{"compound": "Ni3PtSi4", "space_group": "#6", "method": "PBE", "minimum distance from Ni to its nearest neighbors [Å]": 2.263, "distance from Ni to its farthest first-shell neighbor [Å]": 2.797}
{"compound": "NaNiSe2", "space_group": "C2/c", "method": "PBEsol", "minimum distance from Ni to its nearest neighbors [Å]": 2.278, "distance from Ni to its farthest first-shell neighbor [Å]": 2.319}
{"compound": "Ni5Pt", "space_group": "#10", "method": "PBE", "minimum distance from Ni to its nearest neighbors [Å]": 2.470, "distance from Ni to its farthest first-shell neighbor [Å]": 2.605}
{"compound": "Ge4Ni3Pd", "space_group": "#6", "method": "PBE", "minimum distance from Ni to its nearest neighbors [Å]": 2.332, "distance from Ni to its farthest first-shell neighbor [Å]": 2.893}
{"compound": "CoNiRu", "space_group": "#8", "method": "PBEsol", "minimum distance from Ni to its nearest neighbors [Å]": 2.483, "distance from Ni to its farthest first-shell neighbor [Å]": 2.572}
{"compound": "RuNi3Ge4", "space_group": "Pm", "method": "PBEsol", "minimum distance from Ni to its nearest neighbors [Å]": 2.326, "distance from Ni to its farthest first-shell neighbor [Å]": 2.885}
{"compound": "CoPd2NiGe4", "space_group": "Pm", "method": "LDA", "minimum distance from Ni to its nearest neighbors [Å]": 2.393, "distance from Ni to its farthest first-shell neighbor [Å]": 2.887}
{"compound": "Co3NiSi8", "space_group": "#12", "method": "PBE", "minimum distance from Ni to its nearest neighbors [Å]": 2.346, "distance from Ni to its farthest first-shell neighbor [Å]": 2.360}
{"compound": "CoNi2PtSi4", "space_group": "#6", "method": "r²SCAN", "minimum distance from Ni to its nearest neighbors [Å]": 2.238, "distance from Ni to its farthest first-shell neighbor [Å]": 2.781}
{"compound": "Fe3NiB4", "space_group": "Cm", "method": "PBE", "minimum distance from Ni to its nearest neighbors [Å]": 2.115, "distance from Ni to its farthest first-shell neighbor [Å]": 2.233}
{"compound": "IrNi5Pt2Si8", "space_group": "#6", "method": "PBEsol", "minimum distance from Ni to its nearest neighbors [Å]": 2.247, "distance from Ni to its farthest first-shell neighbor [Å]": 2.778}
{"compound": "NiPt3Si4", "space_group": "#11", "method": "PBEsol", "minimum distance from Ni to its nearest neighbors [Å]": 2.286, "distance from Ni to its farthest first-shell neighbor [Å]": 2.453}
{"compound": "Co3Ni2Si10", "space_group": "#12", "method": "PBE", "minimum distance from Ni to its nearest neighbors [Å]": 2.329, "distance from Ni to its farthest first-shell neighbor [Å]": 2.360}